DFT results

GaAl₃In₂Sc₂N₈ [C2/m] was studied in PET-MAD-S 1.6 (machine-learned potential), where its transverse speed of sound in a polycrystal equals 4.881 km/s and its elastic Debye temperature equals 743.8 K. Zn₃SiGe₂N₆ [C2/m] was studied in PBEsol, where its transverse speed of sound in a polycrystal equals 3.976 km/s and its elastic Debye temperature equals 630.5 K. Within PBE, Na₄Br₃Cl [Pm3̄m] is found to have a transverse speed of sound in a polycrystal of 2.049 km/s and an elastic Debye temperature of 227.9 K. cesium tin lead iodide (Cs₂SnPbI₆) [Pmn2₁] was studied in PET-OMat-S (machine-learned potential), where its transverse speed of sound in a polycrystal equals 0.972 km/s and its elastic Debye temperature equals 88.93 K.